Crystal, Case, Theory, Remark, Result
corundum (aluminum(III) oxide), "(F_O–V_O) defect complex, spin-polarized, total moment 0 μB at charge state -1 and 1 μB at charge state -2", DD-r2SCAN + one-dimensional multiphonon theory with HSE06 coupling, "a lower electronic state was found; the same atoms are lower as another defect; such values missed their lab check badly, and real capture can be far faster", direct multiphonon capture cross-section at 300 K (electron capture at charge -1) 3.6e-17 cm²
"amorphous mixed oxide of indium, gallium and zinc in the atomic proportions 1:4:1", "Ga atom (with a share of the trapped electrons; neighbours O at 1.85, 1.86 and 1.89 Å; nearest metal In at 2.53 Å; 3.61 Å from the defect) at interstitial H (charge -1; as a hydroxyl; nearest metals Ga at 2.5 Å, Ga at 2.7 Å, In at 2.7 Å, In at 2.7 Å and Zn at 2.8 Å)", HSE06 on r2SCAN geometries, "such values missed their lab check; a learned potential made the glass; metals trap two of the electrons, and in HSE06 such forms are almost never as stable as charge +1; includes a lasting rearrangement of the glass", quadrupole coupling C_Q of ⁷¹Ga -11.0 MHz; field-gradient asymmetry η 0.64